Computed values

## FeRh5Zn2 intermetallic [I4/mmm, #139]
r²SCAN results
remark: metallic, and in good metals electrons carry most of the heat
bulk over shear modulus: 2.30
longitudinal sound speed: 5.61 km/s
transverse sound speed: 2.95 km/s
mean sound speed: 3.29 km/s
Debye temperature: 413 K
minimum lattice thermal conductivity: 1.1 W/(m K)